Simulation summary

TiFeLaCaO6 (Pc) by r2SCAN+U => shortest Ti–O bond length 1.95 angstrom, shortest Fe–O bond length 2.01 angstrom, shortest Ca–O bond length 2.37 angstrom, shortest La–O bond length 2.40 angstrom
BiSrO2Cl (Cmcm) by r²SCAN => shortest Bi–O bond length 2.19 angstrom, shortest Sr–O bond length 2.49 angstrom, shortest Sr–Cl bond length 3.27 angstrom
NbO2 (P-1) by r²SCAN => shortest Nb–O bond length 1.95 angstrom
HfTe3O8 (Ia-3) by r²SCAN => shortest Te–O bond length 1.87 angstrom, shortest Hf–O bond length 2.07 angstrom
Ga2Ca5N4 (Cmce) by r²SCAN => shortest Ga–N bond length 1.94 angstrom, shortest Ca–N bond length 2.40 angstrom
CdSc2S4 (Fd-3m) by r²SCAN => shortest Cd–S bond length 2.52 angstrom, shortest Sc–S bond length 2.59 angstrom
Zr3O (R-3c) by r²SCAN => shortest Zr–O bond length 2.27 angstrom
ZnCa2TeO6 (R-3) by r²SCAN => shortest Te–O bond length 1.92 angstrom, shortest Zn–O bond length 2.08 angstrom, shortest Ca–O bond length 2.32 angstrom
Mg2CaSb2 (P-3m1) by r2SCAN+rVV10 => shortest Mg–Sb bond length 2.84 angstrom, shortest Ca–Sb bond length 3.26 angstrom
CuIn3Sb2Te2 (P-4m2) by r2SCAN+rVV10 => shortest Cu–Te bond length 2.60 angstrom, shortest In–Sb bond length 2.80 angstrom
Ag6YF12 (R-3) by r²SCAN => shortest Y–F bond length 2.17 angstrom, shortest Ag–F bond length 2.19 angstrom
Ti4Y2O11 (C2/c) by r²SCAN => shortest Ti–O bond length 1.75 angstrom, shortest Y–O bond length 2.25 angstrom
tetragonal thallium indium telluride (I4/mcm) by r2SCAN+rVV10 => shortest In–Te bond length 2.83 angstrom, shortest Tl–Tl distance 3.61 angstrom
copper(II) diselenite (C2/c) by r2SCAN+rVV10 => shortest Se–O bond length 1.67 angstrom, shortest Cu–O bond length 1.93 angstrom
trisodium arsenide (P6_3/mmc) by r²SCAN => shortest Na–As bond length 2.91 angstrom
NiBi12O20 (C2) by r2SCAN+U => shortest Ni–O bond length 1.80 angstrom, shortest Bi–O bond length 2.07 angstrom
HfMo2O8 (P-31c) by r2SCAN+rVV10 => shortest Mo–O bond length 1.71 angstrom, shortest Hf–O bond length 2.06 angstrom
ZnBa2Si2O7 (C2/c) by r²SCAN => shortest Si–O bond length 1.60 angstrom, shortest Zn–O bond length 1.95 angstrom, shortest Ba–O bond length 2.69 angstrom
strontium zinc niobate (P-3m1) by r²SCAN => shortest Nb–O bond length 1.91 angstrom, shortest Zn–O bond length 2.06 angstrom, shortest Sr–O bond length 2.82 angstrom
MnMgP4O12 (C2/c) by r2SCAN+U => shortest P–O bond length 1.47 angstrom, shortest Mg–O bond length 2.00 angstrom, shortest Mn–O bond length 2.10 angstrom
ThK2TeO6 (Fm-3m) by r²SCAN => shortest Te–O bond length 1.93 angstrom, shortest Th–O bond length 2.29 angstrom, shortest K–O bond length 2.99 angstrom
CCOC (I4/mmm) by r²SCAN => shortest Cu–O bond length 1.92 angstrom, shortest Ca–O bond length 2.48 angstrom, shortest Cu–Cl bond length 2.76 angstrom
Mo2FeKO8 (P-3m1) by r2SCAN+U => shortest Mo–O bond length 1.72 angstrom, shortest Fe–O bond length 1.99 angstrom, shortest K–O bond length 2.83 angstrom
InAsS3 (Cmc2_1) by r2SCAN+rVV10 => shortest As–S bond length 2.31 angstrom, shortest In–S bond length 2.60 angstrom